Computed values

[GGA-PBEsol] BiPd2RhTe2 (space group Pnma), (110) surface: surface energy = 0.68 J/m²
[r2SCAN+U] MgNi7Si4O16 (space group R-3m, no. 166), (11-20) face: surface energy = 2.00 J/m²
[r²SCAN] Mg-Cu compound MgCu3 (space group R3m, no. 160), (10-11) face: surface energy = 1.41 J/m²
[r²SCAN] Fe-Ni-Pt-Al compound Fe2NiPt2Al (space group P2/m, no. 10), (001) face: surface energy = 1.60 J/m²
[r2SCAN+rVV10] La4Te3S3 (space group Pmc21), (001) surface (remark: may be polar): surface energy = 0.82 J/m²
[r²SCAN] sodium thorium zirconium telluride (Na8Th3ZrTe12) (space group C2, no. 5), (001) face (remark: may be polar): surface energy = 0.44 J/m²
[r²SCAN] AcVO3 (space group C2/c), (010) surface: surface energy = 1.35 J/m²
[r²SCAN] Ca-Mn-Pt-Al compound CaMnPt6Al2 (space group I4/mmm, no. 139), (116) face: surface energy = 1.40 J/m²